We ran HSE on the (11-20) surface of BaHfAs2 in P63/mmc (10.0 Å film) (remark: doubtful) and found that its calculated minimum direct energy gap is 0.239 eV.

When the ordered CdSe₀.₅Te₀.₅(100) surface in P4/nmm (8.3 Å film) is calculated with HSE, the calculated minimum direct energy gap is 1.719 eV.

We ran GGA-PBEsol on the Ba₂AlSiP(010) surface in P2₁/m (13.0 Å film) and found that its calculated minimum direct energy gap is 0.405 eV.

When a sheet of ScSb₅Se₃Te₆ in Cm (2 layers) is calculated with r²SCAN, the calculated minimum direct energy gap is 0.759 eV.

We ran HSE on the InGaTe₃(100) surface in C2 (19.1 Å film) (remark: doubtful: the cell's symmetry or starting geometry may have kept it from a lower structure) and found that its calculated minimum direct energy gap is 1.203 eV.

We ran HISS+SOC on CaSnO3 in R-3 and found that its calculated minimum direct energy gap is 6.096 eV.

When La₂OS₂ in Cmc2₁ is calculated with HISS+SOC, the calculated minimum direct energy gap is 3.592 eV.

We ran HSE on the YHfCoAs₂(112̄0) surface in P6₃mc (8.0 Å film) and found that its calculated minimum direct energy gap is 0.550 eV.

We ran GGA-PBEsol on the K₂CdSbH(100) surface in P2₁/m (14.1 Å film) and found that its calculated minimum direct energy gap is 0.844 eV.

We ran HSE on HgZnSe2 in Cm and found that its calculated minimum direct energy gap is 0.846 eV.

We ran HSEsol on a (100) film of BiAlO₃ (about 8 Å thick (on the ordered crystal's own axes), with Sc for the outermost Bi) and found that its calculated minimum direct energy gap is 3.939 eV.

We ran HISS on MgZn5Se4Te2 in P31m and found that its calculated minimum direct energy gap is 2.621 eV and its hole effective mass (harmonic mean over directions) is 0.338 m_0.

When the (11-20) surface of HgZn3STe3 in P3m1 (10.6 Å film) is calculated with r²SCAN, the calculated minimum direct energy gap is 1.479 eV.

We ran r²SCAN on the (11-20) surface of LaHfSbO6 in P312 (5.4 Å film) and found that its calculated minimum direct energy gap is 3.044 eV.

When the (11-20) surface of Pb2SnSTe2 in P3m1 (11.0 Å film) is calculated with HISS, the calculated minimum direct energy gap is 1.414 eV.

We ran HSE on the HfTeH₂(112̄0) surface in R3m (5.3 Å film) and found that its calculated minimum direct energy gap is 1.667 eV.